DFT results

When w-ZnO with 2.08% Zr and 2.08% compensating vacancies on the cation sublattice (σ = 0, single SQS configuration, Zn46ZrO48) is calculated with DFT (r2SCAN) (remark: the same calculation in r2SCAN+rVV10 missed its lab check), the high-frequency dielectric constant perpendicular to the c axis is 4.29 and the high-frequency dielectric constant parallel to the c axis is 4.35.
We ran hybrid DFT (HSE06) on wurtzite GaN with P on 8.33% of the anion sites (stress-free, Ga48P4N44 cell) (remark: the same calculation in r2SCAN+rVV10 missed its lab check) and found that its high-frequency dielectric constant perpendicular to the c axis is 5.50 and its high-frequency dielectric constant parallel to the c axis is 5.76.